Calculated properties

Q: What does PBEsol give for Ta5Fe in P4/mmm?
A: The bulk modulus B0 is 215 GPa.

Task: estimate the PBEsol result for a (110) film of Sc2HfGa (about 9 Å thick (on the ordered crystal's own axes), with Al for the outermost Ga).
Answer: work function 3.79 eV

Task: estimate the r2SCAN result for a neutral V_Y center (8-fold site) in Y4Mg5Ca in P4/mmm, tetragonal (40-atom simulation cell, with respect to the elemental phases).
Answer: E_form 2.00 eV

Task: estimate the r2SCAN result for a Mo_Ir center in IrCr3 in Pm-3n, cubic (1/8 substitution).
Answer: electronic density of states near the Fermi level (within about 0.4 eV) 1.239 states/eV per atom

Task: estimate the r2SCAN result for Ga3In12Si2N13 in P1, triclinic (dopants close together).
Answer: shortest Si–Si distance 2.443 Å

Q: What does HSE06 give for a Cd_V center in vanadium(IV) oxide(R) (1/8 substitution)?
A: The total spin magnetic moment of the cell is 5 μ_B and the maximum local spin moment is 1.527 μ_B.

Task: estimate the LDA result for a Na_Cd center in CdCu2GeSSe3 in P1, triclinic (1/5 substitution) (remark: doubtful: it includes the strain energy of another functional's geometry).
Answer: substitution energy -0.54 eV

Task: estimate the WC result for a neutral Ni vacancy in perovskite KNiF3 in Pm-3m (40-atom cell).
Answer: total spin magnetic moment of the cell 0.056 μ_B and maximum local spin moment 1.582 μ_B